Computed values

* bare Ag(111) substrate, ordered monolayer of the carboxylic acid C7H6O2 (R-COOH → RCOO* + ½ H2, R = phenyl): BEEF-vdW on rev-vdW-DF2 geometries (remark: this kind of calculation missed its lab check) packing density with the lowest energy per molecule (out of 3.47, 3.97 and 4.63) 4.63 molecules/nm²